First-principles data

A Sn dopant on an In site in InS$_2$Y$_4$ in P2$_1$/m (1 in 4) was studied in HSE12s, where its density of states within about 0.4 eV of the Fermi energy equals 0.524 states/eV per atom. A neutral missing Sb atom in GaSb$_2$Ti$_5$ in I4/mcm (32-atom cell) was studied in LDA, where its density of states within about 0.4 eV of the Fermi energy equals 1.029 states/eV per atom. A Si dopant on a Mo site in CGa$_2$Mo$_2$ in P6$_3$/mmc (1 in 16) was studied in r2SCAN+D3(BJ)-ATM (remark: doubtful), where its energy of substitution equals 2.78 eV. The (10-10) surface of ZrPd2Sb in P63/mmc (7.7 Å film) was studied in GGA-PBEsol, where its surface energy γ equals 1.63 J m⁻². an AlAs$_2$In$_3$N$_2$(010) slab in Cm (3.6 Å film) was studied in GGA-PBEsol, where its theoretical energy band gap equals 1.52 eV. Within rVV10, a neutral missing Pt atom (site 4 of 4) in HfPt$_4$Se$_9$Te in P3m1 (45-atom cell, from the pure elements) is found to have a formation enthalpy of 2.99 eV. Neutral antisite C on the B sublattice in B$_2$CLa in R$\bar{3}$m (48-atom cell, from the pure elements) was studied in r²SCAN, where its formation enthalpy equals 0.74 eV. Within r²SCAN, a neutral Rh-on-Sn antisite in RhPtPdSn in Pmmm (32-atom cell) is found to have a density of states within about 0.4 eV of the Fermi energy of 0.924 states/eV per atom. Within vdW-DF3-opt1, a NiRb$_2$Sb$_2$(100) slab in Cmcm (11.0 Å film) is found to have a work function Φ of 3.14 eV. Zn substituting for Al (site 1 of 5) in Ti3Ru8Al5 in I4mm (1 in 10) was studied in r²SCAN, where its lattice parameter a equals 4.259 angstrom, its unit cell dimension c equals 24.16 angstrom, its mean distance between the dopant and its 8 nearest neighbours equals 2.620 angstrom and its ΔV/V (per-atom volumes) equals -0.023 %. Within HISS, Cu$_3$FeNi$_2$Pd in P1 is found to have a net magnetic moment μ of 0.76 μB/atom. Within r²SCAN, a Hf$_2$Pt$_3$(001) slab in I4/mmm (7.3 Å film) (remark: doubtful) is found to have a density of states within about 0.2 eV of the Fermi energy of 0.802 states/eV per atom. Within r²SCAN, BaNi$_4$O$_8$ in R$\bar{3}$m (remark: doubtful: the cell's symmetry or starting geometry may have kept it from a lower structure) is found to have a density of states within about 0.4 eV of the Fermi energy of 0.388 states/eV per atom, a spin polarisation of the electronic states near the Fermi level of 13.75 % and a largest atomic spin magnetic moment of 1.649 μB. an Al$_{12}$Ru(001) slab in Im$\bar{3}$ (3.7 Å film) was studied in r²SCAN (remark: doubtful), where its density of states within about 0.2 eV of the Fermi energy equals 0.422 states/eV per atom. The (001) surface of LaAuS2 in Pmma (17.3 Å film) was studied in HSE, where its mean nearest-neighbor separation equals 2.575 angstrom, its film thickness t from the outermost nuclear positions equals 15.80 angstrom and its shortest interatomic contact equals 2.335 angstrom. Zr substituting for Ta (site 1 of 2) in Ta4SnC2As in P-6m2 (1 in 16) was studied in GGA-PBEsol, where its energy of substitution equals -0.92 eV.